{"compound": "diamond cubic silicon", "space_group": "Fd-3m, #227", "system": "substitutional Ge paired with the Cu interstitial, charge 0, spin 1/2, about C2v symmetry, nucleus: Si with 4 Si at 2.35 to 2.39 Å and 1 Cu at 2.42 Å, 2.42 Å from the atom with the most spin, mean of 2 alike", "method": "DD-PBE0 on HSE06 geometries", "remark": "probably depends on the cell's size; the isotropic part lacks core polarization", "isotropic hyperfine interaction with the ²⁹Si nucleus [MHz]": -30.3, "²⁹Si dipolar hyperfine coupling T (A∥ = a_iso + 2T) [MHz]": 0.28}